* F-precovered Mo(110) (10.7 F per nm²) with adsorbed CHOH, surface cell area 1.12 nm²: r²SCAN+rVV10//rev-vdW-DF2 (remark: the same calculation in rev-vdW-DF2 missed its lab check on clean surfaces; the layer rearranges into a higher form than its reference, and a lower one may exist; an adsorbed state may be short-lived; the layer has a lower arrangement that the search missed) change in E_ads with respect to the pristine surface (positive = less strongly bound) 0.14 eV